First-principles data

r2SCAN predicts that Pt4Ni3V2 (space group No. 12) has a N(EF) with SOC of 0.84 per eV per atom and an E_coh (SOC) of 5.25 eV per atom. r2SCAN gives Pd2ErSi2 (space group No. 139) an erbium 5d occupation number per atom of 2.1, an occupied Er 5d band center relative to the Fermi level of -2.78 eV, a palladium 4d occupation number per atom of 9.3, an occupied Pd 4d band center relative to the Fermi level of -4.02 eV, a silicon 3p occupation number per atom of 3.0 and an occupied Si 3p band center relative to the Fermi level of -3.78 eV. r2SCAN+U shifted to the HSE06 gap gives UCaLiBr6 (space group No. 163) an ordinary refractive index at 589 nm of 1.91 and a RI at 589 nm (along c) of 1.89. r2SCAN gives EuPb2SbO6 (space group No. 148) an effective mass of electrons of 6.60 m0. r2SCAN predicts that Cu5Pd6Sc (space group No. 65) has an average interband ε₂ between 800 and 2500 nm of 34. r2SCAN gives Al5PdFeSr (space group No. 44) a plasma frequency of 3.99 eV, a Fermi-surface rms average of vF of 5.77 ×10⁵ m/s, a resistivity–mean free path product (ρλ) of 20.4 ×10⁻¹⁶ Ω m², a lowest free-carrier plasma energy of 3.38 eV, a maximum Drude plasma frequency of 4.78 eV and a ρ × λ (best axis) of 14.0 ×10⁻¹⁶ Ω m². r2SCAN predicts that In4Sc3Ca (space group No. 166) has a bulk elastic modulus of 61 GPa. r2SCAN predicts that In2CuIr2FeTi2 (space group No. 115) has an atomic volume of 15.4 Å³ per atom.